compound	case	functional	silicon–carbon separation along the bond to the leaving group [Å]	Si–O bond distance (new bond) [Å]	∠(new bond, bond to LG) [deg]
intermediate in the aqueous oxidation of the Si-C bond of SiF3-CH3 (a cluster model of a low-k organosilicate) by H2O2 with F⁻	3 further explicit waters, etchant at 1 mol/L, its parts already together, multistep oxidation; at this point: adduct	B3LYP-D4/C-PCM	1.863	1.715	122